| compound | space group | case | functional | remark | result | lab value |
|---|---|---|---|---|---|---|
| orthorhombic YHO | No. 62 | - | an optimally tuned hybrid (PBE-based, with a spin-orbit correction) | - | computed direct–fundamental bandgap difference (optimally tuned hybrid functional) 0.77 eV | - |
| orthorhombic K2ReO3 | No. 71 | - | DFT-PBEsol | - | B0 51 GPa | - |
| tetragonal VW4Sb | No. 129 | - | DFT-r2SCAN | - | net spin moment 0.00 μB/atom | - |
| monoclinic Sr15LaTi7IrO32 | No. 6 | - | r2SCANh | - | net spin moment 0.00 μB/atom | - |
| trigonal HfTi2N3 | No. 164 | - | DFT-r2SCAN | - | rigidity modulus 186 GPa; Young modulus 456 GPa | - |
| trigonal Tl2WO4 | No. 164 | - | r2SCAN+rVV10 | - | heat of formation -1.75 eV/atom | Tl2WO4 (phase not stated): formation enthalpy = -1159 kJ/mol (298 K) |
| orthorhombic MgTiN2 | No. 62 | - | DFT-r2SCAN | - | electronic contribution to the dielectric constant from r2SCAN 7.53 | - |
| rhombohedral Al4Cr10O21 | No. 146 | (11-20) surface plane | DFT-r2SCAN | may be polar | γ_surf 2.44 J m-2 | - |